Simulation summary

Task: estimate the rev-vdW-DF2//r2SCAN+rVV10 result for the reaction O-H* + SiH2I2 → O-SiH2I* + HI on amorphous SiO₂ with 4.1 OH/nm² (1.45 nm² of surface per supercell) (remark: not checked against measurements; one patch of a glass that a learned potential made; the slab has a lower form).
Answer: final-state energy with products adsorbed, relative to reactants at infinite separation -0.58 eV, reaction energy between isolated reactants and isolated products -0.37 eV and reaction energy for desorption of the gaseous product 0.21 eV